Simulation summary

compound	system	theory	remark	spin-up minus spin-down s-electron count in the atomic PAW sphere [electrons]	p component of the local spin magnetization in the PAW sphere [electrons]	local d spin magnetization in the PAW sphere [electrons]
amorphous indium gallium zinc oxide with an atomic ratio of In:Ga:Zn = 4:2:3	In atom (neighbours O at 2.04, 2.10 and 2.12 Å; nearest metal Ga at 3.12 Å; 1.94 Å from the defect) with the most spin in its sphere at an O vacancy holding one H (charge 0; as H on metal; the missing O was bonded to 2 In and 2 Zn; nearest metals In at 1.9 Å, Zn at 2.2 Å, In at 2.3 Å, Zn at 2.3 Å and In at 3.3 Å)	HSE06 on r²SCAN geometries	a learned potential made the glass; this form is never the stable one in HSE06	0.129	0.083	0.005